| Compound | Space group | System | Theory | Remark | Result |
|---|---|---|---|---|---|
| Co₃Ga₂In₂ | #166 | ε_biax = +1.5% in the (101̄0) plane | GGA-PBEsol | - | V/N 15 A^3/atom |
| CaZn2Bi2 | P-3m1 | - | GGA-PBEsol | - | lattice constant a 4.537 Å; c lattice constant 7.491 Å; theoretical density 7.322 g cm⁻³; average nearest-neighbor distance 2.861 Å |
| In₄MgS₃ | #13 | - | r²SCAN | - | N(E) within ~0.4 eV of EF 0.245 states/eV per atom |
| TiCr2AlC2 | P63/mmc | - | HSEsol | doubtful | V/N 11 A^3/atom |